DFT results

orthorhombic AlAsS4 [I222]
functional: r2SCAN+rVV10 and r2SCAN
maximum e33 over all directions: 0.05 C/m²
abs(dh): 0.0 pC/N
highest thickness coupling coefficient k_t²: 0.3 %
maximum e31,f: 0.18 C/m²
maximum harvesting FOM (e31,f)²/(ε_0ε_r): 0.84 GPa